According to RPBE, the NbNiSi(210) surface (#62) (slab: large) has a RPBE ΔE<sub>ads</sub>(*H) of -0.63 eV.
At the r2SCAN meta-GGA level, the Tl<sub>3</sub>BiSe<sub>3</sub>(01-12) surface (#160) shows a γ<sub>surf</sub> of 0.18 J/m^2.
According to r2SCAN+U, CaMnGeO4 (Pnma) has a bulk elastic modulus of 104 GPa.
At the optB86b-vdW level, InGaTe2 (P-6m2) shows a formation energy per atom of -0.29 eV atom⁻¹.
At the HSE06 hybrid DFT level, CsAsSe<sub>2</sub> (#14) shows a calculated smallest direct gap of 1.72 eV and a calculated E<sub>g</sub>^SOC of 1.54 eV.
According to r2SCAN+rVV10, the (111) surface of PtTiS4 (P4122) has a γ<sub>surf</sub> of 0.84 J/m^2.
According to r2SCAN+rVV10, RbPt<sub>2</sub>IrSe<sub>6</sub> (#12) has a bulk elastic modulus of 53 GPa.
At the r2SCAN meta-GGA level, Gd<sub>2</sub>CrMo<sub>2</sub>O<sub>12</sub> (#32) shows a formation energy per atom of -2.61 eV atom⁻¹.